DFT results

Crystal, Space group, Method, ρ_ph(300 K) in the ab plane [uOhm cm], ρ_ph(300 K) along c [uOhm cm], Electron-phonon interaction constant lambda, Conduction-electron mean free path at 300 K [nm]
hexagonal Mo4ZnGaC2, P-6m2, r²SCAN, 18.68, 102.0, 0.531, 4.832
tetragonal Zr4NiSi, I422, r²SCAN, 119.5, 74.73, 0.718, 1.778
rhombohedral Cu5In, R32, r²SCAN, 4.737, 4.058, 0.249, 21.04
NiMgGe, P4/nmm, GGA-PBEsol, 14.83, 17.19, 0.426, 6.422